dried non-crystalline SiO2 with strained, surface-exposed Si and free OH at an areal density of 1.4 nm⁻², surface O atom (bonded to Si, and to C of the adsorbate; 1.6 Å below the adsorbate-free surface's top heavy atom) beside reacted 3-hexyne (inserted into a surface Si-O bond), areal coverage of 0.69 per square nanometer by r2SCAN on r2SCAN+rVV10 geometries (remark: one small patch, and a learned potential made the glass; the surface is metastable, as it has a lower form; other products may be lower) → ground-state Bader charge of O -1.42 e, q_Bader(O) with the core hole (hole charge included) -0.81 e